Calculations on a surface Si atom (bonded to 2 Si, and to 2 Cl of the adsorbate; 0.7 Å above the adsorbate-free surface's top heavy atom) beside reacted Cl2 (split into 2 × Cl (on Si)) on H-terminated Si(111) (one H per top-layer Si atom) (coverage 0.87 × 10¹⁴ cm⁻²) with PBEsol ΔSCF on r2SCAN+rVV10 geometries (remark: other products may be lower) yield a Si 2p3/2 BE (vs. E_vac of the adsorbate-free surface, one-point calibration to experiment) of 105.87 eV and a Si 2p3/2 binding energy shift relative to the substrate peak of 1.75 eV.
With PBEsol ΔSCF on r2SCAN+rVV10 geometries, we obtain for a Si atom (in C6H16NSi; bonded to 2 H and N, and to O of the surface) of reacted SiH3(NiPr2) (split into C6H16NSi (on O) and H (on Si)) on a-SiO2 (4.1 OH/nm²) (coverage 0.69 × 10¹⁴ cm⁻²) (remark: its lab check passed, but had no case like this; one small patch, and a learned potential made the glass; the surface is metastable, as it has a lower form; other products may be lower) a Si 2p3/2 BE (vs. E_vac of the adsorbate-free surface, one-point calibration to experiment) of 107.39 eV and a Si 2p3/2 binding energy shift relative to the substrate peak of -1.20 eV.